DFT results

RPA, on RPBE's structures predicts that a Ge1 Ni1 Pt2(111) slab (space group No. 69) has a ΔE_ads of CO at the RPA level of -1.25 eV. r2SCAN meta-GGA gives a Hᵢ center in Mg1 O1 Zr3 (space group No. 63) a binding energy of a single interstitial H atom of 0.89 eV, a ΔV_rel(H_i) of 1.5 Å3 and a ΔM_tot of the cell on adding one H atom of 0.00 μ_B. r2SCANh predicts that Ge1 Mg15 S8 Se16 Zn8 (space group No. 1) has a formation energy from the elements of -1.27 eV/atom. r2SCAN meta-GGA predicts that BaNd2O4 (space group Pnma) has a mean atomic volume of 17.2 Å³/atom.